Computed values

| crystal | space group | functional | calculated smallest direct gap [eV] | calculated band gap with SOC [eV] |
|---|---|---|---|---|
| Ca3SnTe4 | Cmmm | DFT-HSE06 | 2.33 | 2.21 |
| Mg3MoO6 | R3 | DFT-HSE06 | 4.00 | 3.80 |